We ran rev-vdW-DF2//r²SCAN+rVV10 on the etch step (*O)SiF3 + CHF3(g) → *OCHF2 + SiF4(g) (CHF3 breaking the last Si-O back bond; once the site has reacted with 2 HF) on amorphous SiO2 with 4.1 F per nm² (at the Si that starts bonded to F at 1.56, F at 1.57, F at 1.57 and O at 1.60 Å, whose 1.60 Å bond breaks, 1.45 nm² cell) (remark: not checked against measurements; one patch of a glass that a learned potential made; one site of one small amorphous model; the surface is metastable, as it has a lower form) and found that its adsorption energy before reaction (negative if bound) is -0.27 eV, its reaction energy (from the separated reactants to the separated products) is -0.03 eV, its reaction energy (from the separated reactants to the separated products, at the best site found) is -0.16 eV and its reaction energy (from the separated reactants to the adsorbed products, before desorption) is -0.24 eV. We ran rev-vdW-DF2//r²SCAN+rVV10 on the etch step (*Ge)(*GeH)2Ge• + CF3I(g) → (*Ge)(*GeH)2GeI + CF3(g) (the dangling bond taking I from CF3I) on H-covered Ge(110) with one adatom bound to each topmost Ge (1.36 nm² cell) (remark: not checked against measurements) and found that its adsorption energy before reaction (negative if bound) is -0.26 eV, its reaction energy (from the separated reactants to the separated products) is -0.20 eV, its reaction energy (from the separated reactants to the adsorbed products, before desorption) is -0.40 eV and its desorption energy of the gaseous product is 0.20 eV. When the etch step (*O)(*Si)(*SiF)SiF + HF(g) → (*O)(*Si)SiF2 + *SiHF (HF breaking the Si-Si dimer bond; O inserted in one of its back bonds) on Si(100)-(2×1), with one F on each dimer atom (1.18 nm² cell) is calculated with HSE06-D3(BJ)//r²SCAN+rVV10 with a CCSD(T) cluster correction (remark: not checked against measurements), the adsorption energy before reaction (negative if bound) is -0.35 eV.